{"compound": "vanadium(IV) selenide (VSe2)", "space_group": "P-3m1, trigonal", "method": "r²SCAN+D3(BJ)", "remark": "not the ground state; doubtful", "density of states within about 0.4 eV of the Fermi energy [states/eV per atom]": 0.644}
{"compound": "Zr8MnNi", "space_group": "C2/m, monoclinic", "system": "1/1 SL", "method": "BEEF-vdW", "volume [Å^3/atom]": 20.5}
{"compound": "HfV2As", "space_group": "Cmcm", "method": "PET-MAD-S 1.6 (machine-learned potential)", "volume [Å^3/atom]": 15.8}
{"compound": "Ta2Nb2FePt", "space_group": "Cmme, orthorhombic", "system": "1/1 SL", "method": "PBEsol", "volume [Å^3/atom]": 16.3}